Computed values

r2SCAN-D4//ωB97X-D3(BJ) gives the gas-phase electron-impact dissociative ionization e + SiOCl → SiO⁺ + Cl + 2e (remark: not checked against measurements) a thermodynamic energy threshold E_thr at 0 K of 13.56 eV.

scalar-relativistic r2SCAN gives the krypton–lanthanum neutral-atom pair in isolation (for the lowest state found, signed by the polarity of the lanthanum end) a dipole moment at R = 2.4 Å of -1.76 D, a dipole moment at R = 2.6 Å of -1.87 D, a dipole moment at R = 2.8 Å of -1.90 D, a dipole moment at R = 3 Å of -1.71 D, a dipole moment at R = 3.25 Å of -1.52 D and a dipole moment at R = 3.5 Å of -1.26 D.